Simulation summary

| crystal | symmetry | theory | result |
|---|---|---|---|
| WO2(TeO3) | Cc | r²SCAN | heat of formation -1.7 eV/atom |
| YbReO3 | Pnma | HSE06 | computed direct gap Eg^dir 1.20 eV |
| gamma-LiFeO2 | - | r2SCAN+U | average Bader volume per Li atom 2.9 Å3; average Bader volume per Fe atom 7.4 Å3; average Bader volume per O atom 12.8 Å3 |
| Pd7ZnSb2 | I4/mmm | r²SCAN | ε″ (interband, 3 eV) 10; ε″ (interband, 5 eV) 5.2 |